formula  symmetry  functional  mean atomic volume [Å³ per atom]
Li2BaTe2  I4/mmm  MACE-MPA-0 (machine-learned potential)  28.9